Simulation summary

PCl3/α-cristobalite SiO2(101), single-silanol density 4.9 nm⁻², coverage 0.61 per nm², intact by r²SCAN+rVV10 => shortest hydrogen bond (O-H···Cl, from the surface's H to the acceptor) 2.42 Å, largest change in P-Cl bond length on adsorption 0.035 Å